{"formula": "(210)-oriented ZrNi4Ge2 surface", "sg": "P42/mnm", "case": "spin polarisation off", "xc": "r2SCAN meta-GGA", "specific surface energy [J m⁻²]": 1.9}